DFT results

Task: estimate the HSE06 result for interstitial C in α-quartz SiO2 (space group P3221) (charge -1, spin 1/2, about C1 symmetry, nucleus: O with 2 Si at 1.60 to 1.63 Å, 2.83 Å from the atom with the most spin).
Answer: principal component of A(¹⁷O) with the smallest absolute value -8.81 MHz, ¹⁷O HFC principal value A$_{ii}$ (second largest in magnitude) -8.91 MHz, principal component of A(¹⁷O) with the largest absolute value -14.7 MHz and core contribution to the ¹⁷O Fermi contact term 1.20 MHz